crystal	space group	theory	Voigt–Reuss–Hill shear modulus [GPa]	Young's modulus E in the Hill approximation [GPa]	elastic stiffness constant C11 [GPa]	elastic stiffness constant C12 [GPa]	elastic stiffness constant C13 [GPa]	elastic stiffness constant C33 [GPa]
Ti2MoCN2	I4/mmm, tetragonal	PET-OMAD-S (machine-learned potential)	155.1	388.7	492.2	238.1	102.7	501.3